Computed values

DFT-PBEsol gives Ca₄Ag₂BiSbS₈ (No. 12) (remark: doubtful: the cell and its end members may not have kept one structure) an alloy formation enthalpy from the P2/m parent compounds Ca₂AgBiS₄ and Ca₂AgSbS₄ of 0.646 meV/atom.